Simulation summary

[MACE-MPA-0+D3(BJ) (machine-learned potential)] monoclinic TeAsI [P21/m, No. 11]: shear modulus (Hill average) = 12.46 GPa, Young's modulus (Hill average) = 32.34 GPa, Poisson's ratio (Hill average) = 0.298